{"formula": "N vacancy near the Si3N4/polar-Al0.25Ga0.75N interfaces", "case": "4.0 Å into amorphous Si3N4 from interface 2 (N face, (000-1), of Al0.25Ga0.75N), site bonded to 3 Si", "xc": "HSE06 hybrid DFT", "remark": "one site in one model", "total spin magnetisation in charge state +1 [Bohr magnetons]": 0.00, "nearest Si–Si spacing across the vacancy for q = +1 [Å]": 2.58}
{"formula": "an O dangling bond (backed by one Si) near the interface of SiO2 on Si(001) under 1.5% biaxial tension", "case": "5.4 Å into the amorphous SiO2 from interface 1", "xc": "HSE06 hybrid DFT", "remark": "one site in one model", "total spin magnetisation in charge state 0 [Bohr magnetons]": 1, "O–Si bond length, the shortest bond of the O atom, in charge state 0 [Å]": 1.653, "IAO charge of the O atom, charge state 0 [e]": -0.51, "highest Hirshfeld atomic spin density, on O, q = 0 [Bohr magnetons]": 0.87}
{"formula": "Br on Se's site in free-standing monolayer 1T-ZrSe2", "xc": "HSE06 hybrid DFT", "remark": "a carrier spreads over the cell; such sites, shapes and spins missed their lab check", "spin magnetic moment per supercell, charge state 0 [Bohr magnetons]": 1, "nearest-neighbour Br–Zr distance in charge state 0 [Å]": 2.87, "Bader charge of the Br atom in charge state 0 [e]": -0.68}
{"formula": "S_W in free-standing monolayer 2H-WS2 under 4% biaxial tensile strain", "xc": "HSE06 hybrid DFT", "remark": "such sites, shapes and spins missed their lab check", "spin magnetic moment per supercell, charge state +1 [Bohr magnetons]": 1, "spin magnetic moment per supercell, charge state 0 [Bohr magnetons]": 0.0, "spin magnetic moment per supercell, charge state -1 [Bohr magnetons]": 1}
{"formula": "one Br atom on free-standing monolayer h-BN with a divacancy", "case": "at the penetration transition state", "xc": "RPBE-D3(0) on r²SCAN+rVV10 geometries", "remark": "bonds of the sheet break open", "total magnetization [Bohr magnetons]": 1}
{"formula": "H atom in an interstitial position near the boundary between orthorhombic Hf0.5Zr0.5O2(100) and amorphous SiO2", "case": "4.0 Å into the orthorhombic Hf0.5Zr0.5O2 from interface 2, bonded to 1 O at charge +1, bonded to 2 Hf + 1 Zr at charge -1", "xc": "HSE06 hybrid DFT", "remark": "one site in one model", "total spin magnetisation in charge state +1 [Bohr magnetons]": 0.00, "H–O bond length, the shortest bond of the H atom, in charge state +1 [Å]": 0.966, "IAO charge of the H atom, charge state +1 [e]": 0.36}
{"formula": "interstitial H near the interface of ZrO2/SiO2 on Si(001)", "case": "1.0 Å into the Si from interface 1, the upper (001) face of Si against SiO2, bonded to 2 Si at charge +1, bonded to 1 Zr at charge -1", "xc": "HSE06 hybrid DFT", "remark": "one site in one model", "total spin magnetisation in charge state 0 [Bohr magnetons]": 1, "H–Si bond length, the shortest bond of the H atom, in charge state 0 [Å]": 1.552, "IAO charge of the H atom, charge state 0 [e]": -0.18, "highest Hirshfeld atomic spin density, on Si, q = 0 [Bohr magnetons]": 0.28}
{"formula": "Pt-for-Te substitution in a freestanding 2H-phase MoTe2 monolayer", "xc": "HSE06 hybrid DFT", "remark": "may be a broken-symmetry spin state; such sites, shapes and spins missed their lab check", "spin magnetic moment per supercell, charge state -1 [Bohr magnetons]": 1, "spin magnetic moment per supercell, charge state -2 [Bohr magnetons]": 2}
{"formula": "near-interface O vacancy in Si4O5N2/Si(001)", "case": "site in the amorphous Si4O5N2 film, 2.8 Å off interface 1, CN = 2 (Si)", "xc": "HSE06 hybrid DFT", "remark": "one site in one model", "total spin magnetisation in charge state +1 [Bohr magnetons]": 1, "nearest Si–Si spacing across the vacancy for q = +1 [Å]": 3.94, "highest Hirshfeld atomic spin density, on Si, q = +1 [Bohr magnetons]": 0.65}
{"formula": "H-adatom–Mo-vacancy complex in a free-standing 2H-MoS2 monolayer", "xc": "HSE06 hybrid DFT", "remark": "such sites, shapes and spins missed their lab check", "spin magnetic moment per supercell, charge state +1 [Bohr magnetons]": 0.0, "nearest-neighbour H–S distance in charge state +1 [Å]": 1.35, "height of the H atom above the outermost atomic plane (q = +1) [Å]": 1.15, "Bader charge of the H atom in charge state +1 [e]": 0.03, "spin magnetic moment per supercell, charge state 0 [Bohr magnetons]": 1, "nearest-neighbour H–S distance in charge state 0 [Å]": 1.35}
{"formula": "an O vacancy near the interface of amorphous Al2O3 on amorphous InGaZn4O7", "case": "1.9 Å into the amorphous Al2O3 from interface 1, at a site bonded to 4 Al", "xc": "HSE06 hybrid DFT", "remark": "one site in one model", "total spin magnetisation in charge state +2 [Bohr magnetons]": 0.00, "nearest Al–Al spacing across the vacancy for q = +2 [Å]": 2.64}
{"formula": "V_O near the interface of amorphous HfO2 deposited on monolayer MoS2", "case": "site in the amorphous HfO2 film, 2.1 Å off interface 1, CN = 3 (Hf)", "xc": "HSE06+D3(BJ)", "remark": "one site in one model", "total spin magnetisation in charge state +2 [Bohr magnetons]": 0.00, "nearest Hf–Hf spacing across the vacancy for q = +2 [Å]": 3.58}
{"formula": "h-BN (monolayer, free-standing), defect: Cr_N", "xc": "HSE06 hybrid DFT", "remark": "such sites, shapes and spins missed their lab check", "spin magnetic moment per supercell, charge state +2 [Bohr magnetons]": 5, "nearest-neighbour Cr–B distance in charge state +2 [Å]": 2.40, "Bader charge of the Cr atom in charge state +2 [e]": 0.81, "nearest-neighbour Cr–B distance in charge state +1 [Å]": 2.10, "Bader charge of the Cr atom in charge state +1 [e]": 0.70, "spin magnetic moment per supercell, charge state 0 [Bohr magnetons]": 5}
{"formula": "V_S in free-standing phosphorene-like (puckered) monolayer GeS", "xc": "HSE06 hybrid DFT", "remark": "such sites, shapes and spins missed their lab check", "spin magnetic moment per supercell, charge state +2 [Bohr magnetons]": 0.0, "spin magnetic moment per supercell, charge state +1 [Bohr magnetons]": 1, "spin magnetic moment per supercell, charge state 0 [Bohr magnetons]": 0.0, "spin magnetic moment per supercell, charge state -1 [Bohr magnetons]": 1, "spin magnetic moment per supercell, charge state -2 [Bohr magnetons]": 0.0}
{"formula": "N vacancy near the SiO2/polar-GaN interfaces", "case": "1.3 Å deep in GaN from interface 1, the Ga-polar (0001) face of GaN in contact with SiO2, 4-fold Ga coordinated", "xc": "HSE06 hybrid DFT", "remark": "one site in one model; the defect moves or rebonds away from this site", "total spin magnetisation in charge state -1 [Bohr magnetons]": 0.00, "nearest Ga–Ga spacing across the vacancy for q = -1 [Å]": 3.24}
{"formula": "Ge vacancy near the heterointerface of Si0.75Ge0.25 coherently grown on Si(001)", "case": "4.9 Å into Si0.75Ge0.25 from interface no. 1, site having 1 Ge and 3 Si atoms as bonding partners", "xc": "HSE06 hybrid DFT", "remark": "one site in one model", "total spin magnetisation in charge state +2 [Bohr magnetons]": 0.00, "d_min(Si-Ge) across the vacancy, q = +2 [Å]": 3.63}